Compound  Symmetry  System  Method  Remark  Result
hydroxylated (001) face of monoclinic-phase HfO2 bearing 7.6 bridging OH groups per square nanometer  -  surface Hf atom (bonded to 6 O, and to N of the adsorbate; 1.0 Å below the adsorbate-free surface's top heavy atom) beside the adsorbed product of the step O-H* + Sn(NMe2)4 → O-Sn(NMe2)3* + HNMe2, adsorbed at a surface density of 0.95 × 10¹⁴ per cm²  HSE06 ΔSCF on r2SCAN+rVV10 geometries  its lab check passed, but had no case like this; the product may have lower forms; less sure for a transition metal in a compound  Hf 4f7/2 binding energy shift relative to the substrate peak -0.04 eV
gaseous W(NtBu)(NMe2)  -  name: (tert-butylimido)(dimethylamido)tungsten  r2SCAN-D4//ωB97X-D3(BJ)  not checked against measurements; a ground state's spin is unsure  vertical ionization energy 6.71 eV; IE_ad 6.06 eV; vertical EA 0.72 eV; adiabatic EA 0.79 eV; anion VDE 0.83 eV
wurtzite cadmium sulfide  P63mc, no. 186  Sb dopant on a Cd site (SbCd), under the most favourable growth conditions for the dopant, Δμ_Sb = 0 eV and Δμ_Cd = -1.04 eV relative to the elemental phases  r2SCAN+rVV10 with HSE06 band edges + a hydrogenic model with r2SCAN's band mass  not checked against measurements  E_f(q = 0, EF = E_VBM) 1.97 eV
H–W pair (neutral atoms, isolated)  -  lowest-lying state found, measured from the free-atom dissociation limit  scalar-relativistic Hartree-Fock  not checked against measurements; lacks spin-orbit coupling, which matters here  interaction energy at a separation of 1 Å 9.609 eV; interaction energy at a separation of 1.1 Å 5.321 eV; interaction energy at a separation of 1.2 Å 2.501 eV; interaction energy at a separation of 1.3 Å 0.660 eV; interaction energy at a separation of 1.4 Å -0.509 eV
4H-SiC  P63mc  Mo on Si's site, 4H polytype, quasi-cubic (k) Si site, neutral, 2 unpaired electrons, 1e20 defects/cm³, averaged over directions  r2SCAN + T-matrix and Boltzmann transport  this method missed its lab check; leaves out scattering by the defect's spin or reorientation  κ_lat at room temperature with the defects modeled as pure mass disorder 192 W/(m K); lattice thermal conductivity κL at room temperature including only the force-constant perturbation of the defect 256 W/(m K)
reaction CO* → C* + O* on Sc/Si-terminated ScSi(010) (axes c < a < b)  -  -  r2SCAN+rVV10//rev-vdW-DF2  not checked against measurements; the program warned about an electronic state  energy of reaction with all species adsorbed separately -0.43 eV
tetragonal (P42/nmc) phase of Hf0.5Zr0.5O2 doped with Ba on 6.25% of cation sites, with 3.12% of the O sites vacant for charge compensation  -  cell and ions relaxed to zero stress, single Hf15Zr15Ba2O62 SQS cell  HSE06 on r2SCAN+rVV10 geometries  the same calculation in r2SCAN+rVV10 missed its lab check; the tetragonal cell is distorted, and is tetragonal only on average  ΔE relative to the polar Pca2_1 phase -9.5 meV per formula unit
beta-silicon nitride  P63/m, no. 176  P dopant on a Si site (PSi), charge -2, spin 1/2, about C1 symmetry, nucleus: N with 3 Si at 1.72 to 1.75 Å, 3.04 Å from the atom with the most spin  r2SCAN on HSE06 geometries  this charge is never the stable one; in a test radical the isotropic part was over 25% off the all-electron value  ¹⁴N Fermi contact hyperfine constant 5.38 MHz; ¹⁴N dipolar HFCC A_dip (A∥ = A_iso + 2A_dip) 1.85 MHz
C11b MoSi2(110) with a flat, clean surface  -  slab cell with in-plane area A = 142 Å^2  DFT (r2SCAN)  -  top interlayer relaxation Δd12 (negative = contraction) -1.9 %
a-InZnO (In:Zn = 5:1)  -  O atom (bonded to 1 In and 2 Zn; 3.09 Å from the defect) at an O vacancy holding one H (charge +1; as H on metal; the missing O was bonded to 1 In and 2 Zn; nearest metals In at 1.8 Å, Zn at 2.1 Å, Zn at 2.7 Å, In at 3.6 Å and In at 3.6 Å)  HSE06 on r2SCAN geometries  such values missed their lab check; a learned potential made the glass  ¹⁷O QCC (C_Q) 3.56 MHz
aluminum nitride  -  As dopant on a N site (AsN), charge state +1, 1 unpaired electron, free-carrier scattering neglected, defect concentration 1 × 10²⁰ cm⁻³  r2SCAN + T-matrix and Boltzmann transport  this method missed its lab check on dopants that give free carriers; leaves out scattering by the defect's spin or reorientation  mean inverse phonon lifetime at 2 THz from the defect mass difference alone 0.69 ns⁻¹; mean inverse phonon lifetime at 3 THz from the defect mass difference alone 4.6 ns⁻¹; mean inverse phonon lifetime at 4 THz from the defect mass difference alone 24 ns⁻¹; mean inverse phonon lifetime at 6 THz from the defect mass difference alone 190 ns⁻¹; mean inverse phonon lifetime at 8 THz from the defect mass difference alone 60 ns⁻¹; mean inverse phonon lifetime at 12 THz from the defect mass difference alone 84 ns⁻¹
bare TiN(100)  -  MoO2Cl2 adsorbed on a full inhibitor layer of 1,2,4-triazole (bound by triazole → C2H2N3* + ½ H2; 5.6 per nm²), 1.78 nm² cell  r2SCAN+rVV10  not checked against measurements  E_ads of the molecule (negative = bound) -0.99 eV
(O2)_S substitutional defect in an isolated GaS monolayer  -  -  rev-vdW-DF2  not checked against measurements  E_form (neutral) relative to the isolated O2 molecule and α-S -3.86 eV
unsupported 5-cation-layer slab model of the (111) surface of cubic fluorite CeO2 (Fm-3m)  -  adsorbate density 1 NH3/51 Å² on each face  one-shot HSE06 on r2SCAN+rVV10 orbitals and geometries  not checked against measurements; sensitive to the arrangement of H; the k-mesh can miss a band edge  ionization energy averaged over both surfaces 5.92 eV
rutile titanium dioxide  -  vacancy on the Ti sublattice (VTi), charge -3, spin 1/2, about C1 symmetry, nucleus: O with 2 Ti at 1.75 to 1.85 Å, 2.8 Å from the atom with the most spin  DD-PBE0 on HSE06 geometries  this charge is never the stable one  ¹⁷O isotropic hyperfine coupling constant -3.85 MHz; oxygen-17 anisotropic hyperfine constant b, defined by A∥ = a + 2b -4.08 MHz; e²qQ/h for ¹⁷O -0.81 MHz; Voronoi spin population of the atom 0.026 electrons
rhodium  Fm-3m, no. 225  freestanding 1.32-nm-thick (111)-oriented thin film, 6-atomic-layer-thick film  PBEsol on rescaled r2SCAN geometries  not checked against measurements  energy per atom relative to the bulk crystal at 0 K 0.311 eV atom⁻¹; excess energy normalized by the nominal surface area at 0 K 2.42 J/m2
SnF4 surface with (001) orientation  -  ligand transfer F* + Al(CH3)3 → CH3* + AlF(CH3)2, which hands CH3 to a top Sn atom (originally bonded to 6 F), 1.65 nm² surface cell  RPBE//r2SCAN+rVV10  not checked against measurements; its electronic state is in doubt  binding energy of the reactant on the surface before reaction (negative if bound) 0.26 eV
interfacial Ge in the Cu(111)/N-TiN(111) coincidence interface (N-terminated TiN)  -  substitutional solute on the Cu sublattice at 0.8 Å from the interfacial plane, 0.66 nm² per solute, 4:3 supercell matching, rotation 30°, in-plane strain in TiN of -2.4% and -2.4%  DFT (r2SCAN)  not checked against measurements; an idealized interface, with no sites tried inside the TiN  segregation energy ΔE_seg from a bulk Cu substitutional site (negative if bound) 0.71 eV
low-density amorphous InGaZnO4 (5.53 g/cm³)  -  O atom (bonded to 2 In and 1 Zn; to 2 In and 2 Zn without the defect; 2.99 Å from the defect) at an O vacancy (charge +2; the missing O was bonded to 1 In and 2 Ga; nearest metals In at 2.3 Å, Ga at 2.5 Å, Zn at 2.9 Å, Ga at 3.1 Å and Ga at 3.5 Å)  LAK on r2SCAN geometries  such values missed their lab check; a learned potential made the glass  ¹⁷O QCC (C_Q) -4.84 MHz
niobium phosphide  I41md, no. 109  free-standing [100] NW (diameter 0.49 nm), periodic Nb2P2 cell of 4 atoms, current parallel to the wire, at 300 K  PBEsol + non-self-consistent spin-orbit coupling on rescaled r2SCAN geometries  not checked against measurements  G_ball (ΔEF = -0.2 eV) 1.98 G₀; G_ball (ΔEF = -0.1 eV) 1.24 G₀; G_ball (ΔEF = +0.1 eV) 0.913 G₀; G_ball (ΔEF = +0.2 eV) 0.998 G₀
pristine Ir(111)  -  surface Ir atom (bonded to H and 9 Ir, and to Si of the adsorbate; 0.2 Å above the adsorbate-free surface's top heavy atom; one of 3 alike) beside reacted SiH4 (split into SiH (on Ir) and 3 × H (on Ir)), adsorbed at a surface density of 0.98 × 10¹⁴ per cm²  r2SCAN on r2SCAN+rVV10 geometries  other products may be lower  Ir Bader charge (ground state) -0.41 e; Bader charge of Ir with the core hole (hole charge included) -0.53 e; highest minus lowest initial-state Ir 4f7/2 core-level shift (CLS) among like atoms 0.19 eV
amorphous oxide with a metal composition of In:Ga:Zn = 2:1:1  -  O atom (bonded to 1 In, 1 Ga and 1 Zn at 1.82 to 2.08 Å) (the lower in coupling of 2 such), quenched, defect-free, sample ID 2  LAK on r2SCAN geometries  such values missed their lab check; a learned potential made the glass; the sign means little, as η is near 1  ¹⁷O QCC (C_Q) -4.79 MHz
CaCd2  Imma, no. 74  crystal structure from r²SCAN, cell edges a, b, c in order of increasing length  r2SCAN+SOC + Boltzmann transport with a constant mean free path  the same calculation in r2SCAN missed its lab check  apparent Hall density at T = 295 K based on the magnitude of the average RH 36.4 ×10²² cm⁻³; μH/λ at 295 K (mean free path λ in nm) 0.112 cm²/(V s)
bare W(110) surface  -  reaction Mo(NtBu)2(NMe2)2 → Mo(NtBu)(NMe2)2* + NtBu* (Mo(NtBu)2(NMe2)2 = bis(tert-butylimido)bis(dimethylamido)molybdenum) at a full inhibitor layer of 3-hexyne (bound by hexyne → C6H9* + ½ H2; 3.4 per nm²), 1.48 nm² supercell  rev-vdW-DF2//r2SCAN+rVV10  not checked against measurements; from a constrained structure, not a true saddle; its electronic state is in doubt  apparent barrier (transition state vs. separated reactants) 6.96 eV; barrier height measured from the adsorbed state 7.68 eV; transition-state destabilization by the inhibitor (positive if raised), inhibited minus uninhibited surface at their respective best sites 11.42 eV